Calculated properties

We ran rev-vdW-DF2 on LiAg3Pd2H4 in Amm2 (+2% uniaxial strain along [100]) and found that its calculated energy band gap is 0.00 eV.